DFT results

Task: estimate the r²SCAN+rVV10 result for CaPb2Br6 (R-3m, #166).
Answer: calculated minimum direct energy gap 3.027 eV

Task: estimate the HSE result for Zn2STe (R3m, #160).
Answer: calculated minimum direct energy gap 1.276 eV